Computed values

Calculations on ZnPd2In (Fm-3m, no. 225) with DFT-r2SCAN yield a density of states N(E) averaged over approximately EF ± 0.2 eV of 0.346 states/eV per atom and a Fermi-surface average of vF of 10.35 10⁵ m/s.